## rhombohedral sodium gallate [R3̄m, rhombohedral]
r²SCAN results
frequency of the strongest IR mode: 338 cm^-1
infrared intensity IIR of the strongest IR-active phonon: 1562 km/mol
total IR intensity: 2003 km/mol
wavenumber of the highest-lying longitudinal polar phonon: 631 cm^-1

## orthorhombic LaY₂TaO₇ [Cmcm, orthorhombic], mobile holes (h⁺)
r2SCAN + spin-orbit coupling results
600 K Seebeck coefficient when doped to 1e+18 carriers per cubic centimeter: 683 uV/K
600 K Seebeck coefficient when doped to 1e+19 carriers per cubic centimeter: 485 uV/K
600 K Seebeck coefficient when doped to 1e+20 carriers per cubic centimeter: 290 uV/K
600 K Seebeck coefficient when doped to 1e+21 carriers per cubic centimeter: 125 uV/K

## rhombohedral GaCr₃VTe₈ [R3m, rhombohedral], at T = 300 K
r2SCAN+rVV10 results
remark: metallic, and in good metals electrons carry most of the heat; the lattice part leaves out scattering by electrons, so may be too high
lattice contribution to the thermal conductivity parallel to a: 1.3 W/(m·K)
κ_lat (b axis): 1.3 W/(m·K)
lattice thermal conductivity along [001]: 1.5 W/(m·K)

## AgCuAl2Te4 [I-42m], at 300 K
r2SCAN+rVV10 results
intragranular κ_lat along the a axis (grain size 100 nm): 2.5 W/(m·K)
κL along b in a single 100 nm grain: 2.5 W/(m·K)
intragranular κ_lat along the c axis (grain size 100 nm): 1.5 W/(m·K)

## tetragonal barium orthotitanate [I4/mmm, tetragonal]
r²SCAN results
enthalpy of formation: -3.27 eV per atom
expt.: Ba2TiO4 (P21/c): formation enthalpy = -538 kcal/mol (298 K)

## orthorhombic Er₂SiO₄Se [Pbcm, orthorhombic]
r²SCAN results
rms displacement of Er along the a axis at 298 K: 0.069 Å
rms displacement of Er along the b axis at 298 K: 0.067 Å
rms displacement of Er along c at 298 K: 0.080 Å
rms displacement of Si along the a axis at 298 K: 0.056 Å
rms displacement of Si along the b axis at 298 K: 0.060 Å
rms displacement of Si along c at 298 K: 0.060 Å

## Sr2GeSe4 [Ama2], at 300 K
r2SCAN+rVV10 results
lattice contribution to the thermal conductivity parallel to a: 0.62 W/(m·K)
κ_lat (b axis): 0.58 W/(m·K)
lattice thermal conductivity along [001]: 0.61 W/(m·K)

## sulvanite-type Cu₃NbTe₄
r²SCAN results
one-dimensional √⟨u²⟩ for Cu at 0 K: 4.9 pm
one-dimensional √⟨u²⟩ for Cu at 300 K: 11.5 pm
one-dimensional √⟨u²⟩ for Nb at 0 K: 3.5 pm
one-dimensional √⟨u²⟩ for Nb at 300 K: 8.3 pm
one-dimensional √⟨u²⟩ for Te at 0 K: 3.9 pm
one-dimensional √⟨u²⟩ for Te at 300 K: 10.1 pm